Calculated properties

According to r2SCAN meta-GGA, 1T-Li2NiO2 has a density of 4.20 g/cm³, an energy above competing phases of 30 meV/atom and a cohesive energy of 4.35 eV/atom.

According to r2SCAN meta-GGA, ordered AlTiTa0.5Nb0.5O6 (Cm) has a net moment of 0.00 μB/atom.

According to r2SCAN meta-GGA, Sr6Mg23Bi (Fm-3m) has a mean linear thermal expansion at 300 K in the full quasi-harmonic approximation by r2SCAN of 21.9 10⁻⁶/K, a share of the positive part of the expansion at 300 K that modes with a negative Grüneisen parameter cancel, by r2SCAN of 0.00 % and a thermal pressure coefficient with every mode excited by r2SCAN of 1.82 MPa/K.

At the r2SCAN+rVV10 level, MgHg2ZnTe4 (I-42m) shows a density of 6.37 g/cm³, an energy above competing phases of 14 meV/atom and a cohesive energy of 2.33 eV/atom.

According to r2SCAN meta-GGA, Si15C16P (I-43m) has a shear modulus of 189 GPa and a Young's modulus of 445 GPa.

According to r2SCAN meta-GGA, SmAcBe2O5 (C2) has a bulk modulus of 146 GPa.

According to DEVSIM and ngspice, from AMSET on HSE06's bands, Pb2Se11 (P1) (level: amset-hse06, length: 12, thickness: 3, oxide: 0.7, gates: 2, supply: 0.6, off: -8) has a delay of one stage of the ring of 5.1 ps and an energy that one stage of the ring takes in a cycle of 2.47 fJ.

At the r2SCAN+D4 level, the (10-17) surface of WMo6 (R-3m) shows a surface energy of 3.36 J/m2.

According to r2SCAN meta-GGA, Ba3Pd2S (P63/mmc) has an energy of formation of -1.10 eV/atom.

At the r2SCAN+U level, LaCu2O4 (Pmmm) shows an energy of formation of -1.83 eV/atom.

According to r2SCAN+rVV10, Cu6Mn13Ga5Te24 (C222) has a density of 5.41 g/cm³, an energy above competing phases of 31 meV/atom, a cohesive energy of 3.44 eV/atom and a states at Fermi level of 0.12 per eV per atom.

According to r2SCAN meta-GGA, LaSnSbO6 (P312) has an energy of formation of -2.35 eV/atom.

At the r2SCAN+U level, YTiO3 (P-1) shows a shear modulus of 71 GPa and a Young's modulus of 183 GPa.

According to Boltzmann transport with scattering in proportion to the density of states (r2SCAN's bands fitted to HSE06's, with spin-orbit coupling), CdSbAs (I212121) (temperature: 600, bands: hse06, doping: 19) has a Seebeck coefficient with 10¹⁹ electrons per cm³ at 600 K, with scattering in proportion to the density of states of -154 μV/K and a Seebeck coefficient with 10¹⁹ holes per cm³ at 600 K, with scattering in proportion to the density of states of 184 μV/K.

According to r2SCAN+rVV10, GaGe2SbTe6 (P-31c) has a net moment of 0.00 μB/atom.

According to r2SCAN+U, KFePtO4 (P-1) has a density of 5.78 g/cm³ and an energy above competing phases of -21 meV/atom.

At the r2SCAN meta-GGA level, PdTl (P63/mmc) shows a mean linear thermal expansion at 300 K in the full quasi-harmonic approximation by r2SCAN of 17.6 10⁻⁶/K and a share of the positive part of the expansion at 300 K that modes with a negative Grüneisen parameter cancel, by r2SCAN of 3 %.

At the r2SCAN meta-GGA level, ordered Hf0.5Zr0.5 (P-6m2) shows a shear modulus of 53 GPa and a Young's modulus of 135 GPa.

At the r2SCAN meta-GGA level, LaRuSn3 (Pm-3n) shows a density of 8.36 g/cm³, an energy above competing phases of -25 meV/atom, a cohesive energy of 4.57 eV/atom and a states at Fermi level of 0.54 per eV per atom.

At the r2SCAN+U level, BeCrP2O7 (P21) shows a bulk modulus of 64 GPa.

At the r2SCAN+rVV10 level, BaB2N2F2 (P-3) shows a volume of 13.6 Å³/atom.

According to r2SCAN meta-GGA, the Hf2ZrN (100) surface (Cmmm) has a work function of 4.09 eV.

At the r2SCAN+U level, ZnBe4O5 (I-4) shows a net moment of 0.00 μB/atom.

According to r2SCAN+rVV10, K2BaTe (I4/mmm) has an energy of formation of -1.00 eV/atom.